Simulation summary

Q: What does DFT (r2SCAN) give for MoNiIr2 (Pmmn)?
A: The permittivity at 633 nm (ε1) is 10 and the permittivity at 633 nm (ε2) is 42.